Simulation summary

formula; case; theory; remark; harmonic frequency ω [cm^-1]
bare Ru(0001); gain peak (mostly the antisymmetric deformation of CH3 bonded to N) in the infrared difference spectrum (after less before, reacting groups only, field normal to the surface, 20 cm-1 line width) of the step Ta(NMe2)5 → Ta(NMe2)4* + NMe2*, 1.0 nm² cell; r2SCAN+rVV10; "such values missed their lab check in r2SCAN+rVV10; the product may have lower forms"; 1497